DFT results

Formula	Method	Remark	Theoretical energy gap of the bottom layer [eV]	Theoretical energy gap of the top layer [eV]
2D heterostructure AlOCl/PdS2	HSE06 with r²SCAN's spin-orbit shift	-	2.21	7.51
PtS2 on PdSe2	HSE06 with r²SCAN's spin-orbit shift	-	2.25	2.62
2D heterostructure LaOCl/Mo0.25W0.75Se2	HSE06 with r²SCAN's spin-orbit shift	-	1.74	5.90
PbO on WSi2N4	HSE06 with r²SCAN's spin-orbit shift	-	2.73	3.56
2D heterostructure MoSSe/WS2	HSE06 with r²SCAN's spin-orbit shift	-	2.04	1.94
2D heterostructure WS2/WSe2	HSE06 with r²SCAN's spin-orbit shift	-	1.72	2.04
ScOBr on HfS3	HSE06 with r²SCAN's spin-orbit shift	-	1.94	4.83
ZrSSe on PtSeTe	HSE06 with r²SCAN's spin-orbit shift	unreliable, as it has next to no gap	1.13	1.38
2D heterostructure Mo0.75W0.25Se2/PtSSe	HSE06 with r²SCAN's spin-orbit shift	-	2.11	1.78
2D heterostructure ScOBr/Mo0.5W0.5Te2	HSE06 with r²SCAN's spin-orbit shift	-	1.29	4.83
SrFI on HgI2	HSE06 with r²SCAN's spin-orbit shift	-	2.56	5.42
2D heterostructure Mo0.5W0.5S2/ZrSeS	HSE06 with r²SCAN's spin-orbit shift	-	1.38	2.05
2D heterostructure PtSeS/In2Se3-tet	HSE06 with r²SCAN's spin-orbit shift	-	1.50	2.11
2D heterostructure CH/PtO2	HSE06 with r²SCAN's spin-orbit shift	unreliable, as it has next to no gap	3.43	4.32
2D heterostructure CdBr2/MoS2	HSE06 with r²SCAN's spin-orbit shift	-	2.07	4.38
2D heterostructure SnSb2Te4/MoSeTe	HSE06 with r²SCAN's spin-orbit shift	-	1.59	0.585
2D heterostructure WSi2N4/WTeSe	HSE06 with r²SCAN's spin-orbit shift	-	1.49	2.73
Mo0.25W0.75S2 on PtSTe	HSE06 with r²SCAN's spin-orbit shift	-	1.23	2.05
2D heterostructure InOBr/antimonene	HSE06 with r²SCAN's spin-orbit shift	-	1.47	3.65
2D heterostructure BiITe/BiOBr	HSE06 with r²SCAN's spin-orbit shift	-	3.08	1.17
2D heterostructure Mg(OH)2/HfNI	HSE06 with r²SCAN's spin-orbit shift	-	1.37	4.69
2D heterostructure PtSSe/SnSb2Te4	HSE06 with r²SCAN's spin-orbit shift	-	0.585	2.11
2D heterostructure PtSSe/Mo0.25W0.75S2	HSE06 with r²SCAN's spin-orbit shift	-	2.05	2.11
2D heterostructure CaFI/PtTe2	HSE06 with r²SCAN's spin-orbit shift	-	0.646	5.25